- MoN (#62), point defect P_i, another low site, P takes a site of N and pushes that atom out, P next to 6 Mo and 7 N, host N displaced off the lattice sites, 0.07 Å from the nearest ideal N site: DFT (r2SCAN) P LVM energy (lowest of 3 modes, fixed host) 54 meV, ħω_2 of P in the frozen host (ω1 ≤ ω2 ≤ ω3) 59 meV, highest of the three localised-mode energies of phosphorus (frozen host) 61 meV
- RhAl (#221), interstitial P diffusion, at the highest saddle for diffusion in three dimensions, P next to 3 Al and 2 Rh, host Al displaced off the lattice sites: DFT (r2SCAN) lower vibrational energy ħω of P perpendicular to the migration path (host atoms fixed) 61 meV, higher vibrational energy ħω of P perpendicular to the migration path (host atoms fixed) 65 meV
- RhSi (#62), point defect P_i, another low site, P takes a site of Si and pushes that atom out, P next to 6 Rh and 2 Si, host Si displaced off the lattice sites, 0.07 Å from the nearest ideal Si site: DFT (r2SCAN) P LVM energy (lowest of 3 modes, fixed host) 35 meV, ħω_2 of P in the frozen host (ω1 ≤ ω2 ≤ ω3) 40 meV, highest of the three localised-mode energies of phosphorus (frozen host) 44 meV
- IrSi (#62), interstitial P diffusion, at rest P takes a site of Si and pushes that atom out, at the highest saddle for diffusion in three dimensions, P next to 4 Si and 6 Ir, host Si displaced off the lattice sites: DFT (r2SCAN) P LVM energy (lowest of 3 modes, fixed host) 39 meV, ħω_2 of P in the frozen host (ω1 ≤ ω2 ≤ ω3) 46 meV, highest of the three localised-mode energies of phosphorus (frozen host) 54 meV